silicon (Fd-3m), C on an interstitial site at the Shockley partial with a 90° angle between Burgers vector and dislocation line, Burgers vector 1/6⟨112⟩, line along ⟨110⟩, glide plane (111), core structure: glide set, with the single-period reconstruction, one defect per 15.4 Å of line / dielectric-dependent r²SCAN hybrid on r²SCAN geometries (remark: the same calculation in r2SCAN missed its lab check) / defect–dislocation binding energy for q = 0, positive for attraction: 2.22 eV